Simulation summary

* HfZr₃O₈ (No. 38), +1.5% uniaxial strain along [010]: PBE (remark: doubtful) hole effective mass mh* harmonically averaged over directions 1.314 m_0